Computed values

Q: What does PBEsol + Landauer transport give for substitutional Mn on Ru sites at the Σ3 (112)[1-10] STGB in CsCl-structured RuAl (solute coverage 1.15 atoms/nm²) (remark: the same calculation in r2SCAN missed its lab check on pure metals' clean boundaries; what a magnetic solute adds depends strongly on the functional; may not be converged)?
A: The specific resistance of one spin channel alone (spin up) is 1.44 fΩ m² and the specific resistance of one spin channel alone (spin down) is 1.59 fΩ m².

Q: What does LDA + Landauer transport give for the Mn-doped (10-12)[1-210] symmetric tilt grain boundary in hcp Ru (occupying Ru lattice sites, 2.92 solutes per nm²) (remark: the same calculation in r2SCAN missed its lab check on pure metals' clean boundaries; what a magnetic solute adds depends strongly on the functional; the functionals differ on the solute's moment; may not be converged; its magnetic state is unsure)?
A: The specific resistance of one spin channel alone (spin up) is 1.03 fΩ m² and the specific resistance of one spin channel alone (spin down) is 1.03 fΩ m².